Within r²SCAN+D3(BJ), SiH4 [C2/c] (at 2 GPa) is found to have a me* of 0.56 m0.
C10H4O2Se4 [P-1] was studied in r²SCAN+rVV10, where its me* equals 2.44 m0.
Within LDA, KNiO6I [P312] (-1.2% uniaxial strain along [0001]) is found to have a me* of 2.71 m0.
XeC2O4F2 [C2/m] (-4.5% biaxial strain in the (100) plane) was studied in rMS-RPBEl, where its me* equals 2.92 m0.
thiourea (CH4N2S) [Pnma] (at 4 GPa) was studied in r²SCAN+D3(BJ), where its me* equals 1.23 m0.
Within r2SCAN, CaNi3SiGe3O12 [R-3] is found to have a me* of 3.26 m0.
Within rMGGAC, Li8SnGeO8 [Amm2] is found to have a me* of 0.65 m0.
CaTlInPbBr6 [R3] was studied in SCAN (remark: doubtful), where its me* equals 1.11 m0.
Within WC, ordered In0.5Al0.5Se [I-42d] is found to have a me* of 0.35 m0.
Within r2SCAN, Al2S3 (aluminum sulfide) [I41md] is found to have a me* of 0.43 m0.
ordered In0.5Al0.5Sb0.5As0.5 [P3m1] was studied in HLE17 (remark: doubtful: the gap is so narrow that the bands may be inverted), where its me* equals 0.03 m0.
Within rVV10, YbCl2 (ytterbium(II) chloride) [P-3m1] is found to have a me* of 0.36 m0.
Within rev-vdW-DF2, ZrSnPtS6 [P3m1] is found to have a me* of 0.53 m0.
Within r²SCAN+rVV10, WS2 (tungsten disulfide) [P-6m2] is found to have a me* of 0.64 m0.
Sb4N6Se [Pnnm] was studied in TASK, where its me* equals 0.42 m0.
CaCdOS [P63mc] was studied in LDA, where its me* equals 0.25 m0.